[PBEsol] lanthanum ferrite [No. 74], point defect Fe_La^{0}, 40-atom host supercell: electronic DOS in a window of about ±0.4 eV centered on the Fermi energy = 0.588 states/eV per atom, electron spin polarization in an energy window around E_F = -62.25 %, net spin magnetization integrated over the cell = 27.88 μB, largest local magnetic moment (spin contribution) = 3.592 μB
[PBEsol] CuNi6Ge [No. 187], point defect Fe_Ni (site 1 of 2), site fraction 1/18: electronic DOS in a window of about ±0.4 eV centered on the Fermi energy = 1.176 states/eV per atom, electron spin polarization in an energy window around E_F = -27.81 %, net spin magnetization integrated over the cell = 7.288 μB, largest local magnetic moment (spin contribution) = 2.733 μB
[rev-vdW-DF2] Pt2SnTiSe8 [No. 12], point defect Pt_Se^{0} (site 3 of 4), 24-atom host supercell: electronic DOS in a window of about ±0.4 eV centered on the Fermi energy = 0.362 states/eV per atom
[r2SCAN] GaTi4GeN2 [No. 187], point defect Sn_Ga, site fraction 1/4: electronic DOS in a window of about ±0.4 eV centered on the Fermi energy = 0.489 states/eV per atom
[r2SCAN+SOC] YLa6S8 [No. 139], point defect Y_i^{0}, 30-atom host supercell: electronic DOS in a window of about ±0.4 eV centered on the Fermi energy = 0.492 states/eV per atom
[LDA] Hf4PtAu7Al4 [F-43m], far pair: electronic DOS in a window of about ±0.4 eV centered on the Fermi energy = 0.309 states/eV per atom
[r2SCAN] Zn4PdY [No. 216], point defect Fe_Pd, site fraction 1/4: electronic DOS in a window of about ±0.4 eV centered on the Fermi energy = 0.397 states/eV per atom, electron spin polarization in an energy window around E_F = 7.86 %, net spin magnetization integrated over the cell = 1.353 μB, largest local magnetic moment (spin contribution) = 2.690 μB
[LAK] Sr2Pt4NiGe3 [P-4m2], Ga substituting for Pt (site 2 of 3), 25% Ga: electronic DOS in a window of about ±0.4 eV centered on the Fermi energy = 0.657 states/eV per atom
[PBEsol] Sc5PBi3As [No. 44]: electronic DOS in a window of about ±0.4 eV centered on the Fermi energy = 0.282 states/eV per atom, enthalpy of mixing ΔH_mix from the Immm end members Sc5PBi4 and Sc5PAs4 = 12.19 meV/atom
[HSE06] GaIr2Sr2Ge [No. 99], point defect In_Ge, site fraction 1/4: electronic DOS in a window of about ±0.4 eV centered on the Fermi energy = 0.380 states/eV per atom
[r2SCAN] Cu7Ir [No. 225]: electronic DOS in a window of about ±0.4 eV centered on the Fermi energy = 0.481 states/eV per atom
[HSE06] LaRhIn2 [Cmcm], Co substituting for Rh, 1 in 8: electronic DOS in a window of about ±0.4 eV centered on the Fermi energy = 0.360 states/eV per atom
[PBEsol] Hf5Si3 [P63/mcm], Zr substituting for Hf (15-fold site), 5% Zr: electronic DOS in a window of about ±0.4 eV centered on the Fermi energy = 0.485 states/eV per atom
[MS-B86bl] SrGaSi [P-6m2]: electronic DOS in a window of about ±0.4 eV centered on the Fermi energy = 0.348 states/eV per atom
[r2SCAN+D3(BJ)] ordered PtSe1.6Te0.4 [No. 156], point defect Sb_Se (site 5 of 8), site fraction 1/24: electronic DOS in a window of about ±0.4 eV centered on the Fermi energy = 0.270 states/eV per atom
[HSE06] HfCoNiZn [F-43m]: electronic DOS in a window of about ±0.4 eV centered on the Fermi energy = 0.539 states/eV per atom
[PBEsol] V2Ru [P-3m1], neutral V vacancy (next to 8 V), 36-atom cell (remark: doubtful: the average over energy may be far from the value at the Fermi level itself, and can even change the other way): electronic DOS in a window of about ±0.4 eV centered on the Fermi energy = 0.789 states/eV per atom
[r2SCAN] La3CaTe4 [No. 65]: electronic DOS in a window of about ±0.4 eV centered on the Fermi energy = 0.601 states/eV per atom
[PBEsol] A15 V3Ir [Pm-3n], Sn substituting for V, 1 in 24: electronic DOS in a window of about ±0.4 eV centered on the Fermi energy = 0.825 states/eV per atom
[optB88-vdW] In4Rh6NbTi [No. 139]: electronic DOS in a window of about ±0.4 eV centered on the Fermi energy = 0.742 states/eV per atom
[HSE06] NiAs-type IrSn, Bi substituting for Ir, 16.7% Bi: electronic DOS in a window of about ±0.4 eV centered on the Fermi energy = 0.368 states/eV per atom
[PBEsol] Au [Im-3m], Co substituting for Au, 1 in 32: electronic DOS in a window of about ±0.4 eV centered on the Fermi energy = 0.372 states/eV per atom, electron spin polarization in an energy window around E_F = -24.62 %, largest local magnetic moment (spin contribution) = 1.848 μB
[r2SCAN] Y5ScSb6 [C2/m], neutral Y vacancy (site 1 of 3), 36-atom cell: electronic DOS in a window of about ±0.4 eV centered on the Fermi energy = 0.251 states/eV per atom
[PBEsol] Zr5S8 [No. 12], point defect v_Zr^{0} (site 1 of 3), 26-atom host supercell: electronic DOS in a window of about ±0.4 eV centered on the Fermi energy = 0.350 states/eV per atom
[r2SCAN] SrInB2O6 [R-3], neutral B vacancy, 40-atom cell: electronic DOS in a window of about ±0.4 eV centered on the Fermi energy = 0.399 states/eV per atom
[PBEsol] CuCo2La6Ba3 [No. 162]: electronic DOS in a window of about ±0.4 eV centered on the Fermi energy = 1.216 states/eV per atom, Hill shear modulus = 7.87 GPa, Young's modulus (Voigt–Reuss–Hill average) = 20.95 GPa, ω_max(Γ) of the simulation cell = 149.8 1/cm, ν_H = 0.331, isotropic aggregate V_P = 2.364 km/s
[r2SCAN+SOC] Pd4La2As3Te [No. 115], point defect As_Pd^{0} (site 3 of 3), 30-atom host supercell: electronic DOS in a window of about ±0.4 eV centered on the Fermi energy = 0.438 states/eV per atom
[HSE06] scandium monogermanide [No. 63], point defect As_Ge, dopant: As, 25%: electronic DOS in a window of about ±0.4 eV centered on the Fermi energy = 0.317 states/eV per atom
[r2SCAN] Al3AuRh2Zr3 [No. 189]: electronic DOS in a window of about ±0.4 eV centered on the Fermi energy = 0.376 states/eV per atom
[r2SCAN+SOC] TiRh3 [Pm-3m], Lu substituting for Ti, 12.5% Lu: electronic DOS in a window of about ±0.4 eV centered on the Fermi energy = 0.862 states/eV per atom
[r2SCAN] AgPd6Sb [No. 123], point defect v_Ag^{0}, 32-atom host supercell: electronic DOS in a window of about ±0.4 eV centered on the Fermi energy = 0.783 states/eV per atom
[OFR2] Ni2Nb [No. 227], point defect Hf_Nb, site fraction 1/8: electronic DOS in a window of about ±0.4 eV centered on the Fermi energy = 1.156 states/eV per atom, electron spin polarization in an energy window around E_F = 4.77 %, largest local magnetic moment (spin contribution) = 0.519 μB